r2SCAN gives ThNiSi3 in Cmmm an avg. Bader charge (Th) of 1.69 e, an avg. Bader charge (Ni) of -0.80 e and an avg. Bader charge (Si) of -0.30 e.

r2SCAN gives Li₂Cu₂TeO₆ in C2/m a hole mass 2° off the a-axis of 2.3 m0, a hole effective mass along [010] of 9.1 m0 and a hole effective mass mh* at 2° from the (001) normal of 19 m0.

r2SCAN+rVV10 gives the 121Sb Mössbauer spectrum of Bi2SbAs3 in Pmmn a Sb Mössbauer isomer shift with respect to InSb of -4.08 mm/s, an e²qQ for Sb of 2.55 mm/s, a Vzz(Sb) of -5.82 ×10²¹ V/m² and an antimony electric field gradient (EFG) asymmetry parameter of 0.11.

r2SCAN gives NiIrSi2 in Pmc21 an avg. Bader charge (Ni) of -0.43 e, an avg. Bader charge (Ir) of -1.37 e and an avg. Bader charge (Si) of 0.90 e.